Computed values

TiY4N5 [I4] | DFT-r2SCAN | net magnetic moment: 0.00 μB per atom
Bi2Pb2Te5 [P-3m1] | r2SCAN+rVV10 | net magnetic moment: 0.00 μB per atom
PdBe35Se36 [Cm] | DFT-r2SCAN | net magnetic moment: 0.00 μB per atom
BiAlCdTe [R3m] | DFT-HSE06 | net magnetic moment: 0.00 μB per atom
Ga2CuTe4 [I-4] | DFT-r2SCAN | net magnetic moment: 0.00 μB per atom
NiZnGa [I4/mmm] | r2SCAN+rVV10 | net magnetic moment: 0.00 μB per atom
PdBr [R-3m] | r2SCAN+rVV10 | net magnetic moment: 0.00 μB per atom
TcCoAs2O6 [C2/c] | r2SCAN+U | net magnetic moment: 0.00 μB per atom
Y2GeO5 [C2/c] | DFT-HSE06 | net magnetic moment: 0.00 μB per atom
YCCl [C2/m] | r2SCAN+rVV10 | net magnetic moment: 0.00 μB per atom
Ag16RhSn7Te8S16 [P1] | r2SCAN+rVV10 | net magnetic moment: 0.00 μB per atom
Y4BiSe2 [Cmcm] | r2SCAN+rVV10 | net magnetic moment: 0.00 μB per atom